product-side complex in the gas-phase protolytic ligand exchange Co(CH2CHCH2)(CO)3 + H2O2 → Co(OOH)(CO)3 + CH3CHCH2, singlet by PW6B95-D3(BJ)//ωB97X-D3(BJ) (remark: not checked against measurements) => enthalpy at 298 K relative to the separated reactants -4.4 kJ/mol